DFT results

When tetragonal zirconium titanium palladium antimonide ZrTi₂Pd₄Sb₄ [#121] is calculated with DFT-HSE06, the energy of mixing from Zr3Pd4Sb4 and Ti3Pd4Sb4 in the I-42m structure is 9.508 meV/atom.